Calculated properties

Compound	Symmetry	Functional	Mean atomic volume [Å³/atom]
orthorhombic (H₃O)Br·H₂O	Pmc2₁, no. 26	r²SCAN+rVV10	10.9